| Crystal | System | Method | Remark | Result |
|---|---|---|---|---|
| atomic Cu adsorbed on Cu(111) | - | RPBE//rev-vdW-DF2 | the same calculation in rev-vdW-DF2 missed its lab check | formation energy (against Cu(s)) 0.70 eV |
| SiH3SiHSiH3 adsorbed on the Co/Si termination of CoSi(100) | - | optB88-vdW//rev-vdW-DF2 | the same calculation in rev-vdW-DF2 missed its lab check | formation energy (against SiH4(g) and H2(g)) -3.07 eV |
| fluorine substituting for oxygen in amorphous InGaZnO4 with a low density of 5.24 g/cm³ | at an O site originally bonded to Zn at 1.99 Å, Zn at 2.00 Å, In at 2.05 Å, In at 2.16 Å, Fermi level at the conduction band minimum, against ½F2 and ½O2 | HISS | a learned potential made the glass; not checked against measurements; one site in one model; the ion has left its site, so it's more like an interstitial near a neutral vacancy | formation energy (charge -1) -0.38 eV |
| CCHCHCHCC adsorbed on Ru(0001) | - | r²SCAN+rVV10//rev-vdW-DF2 | the same calculation in rev-vdW-DF2 missed its lab check | formation energy (against CH4(g) and H2(g)) 6.25 eV |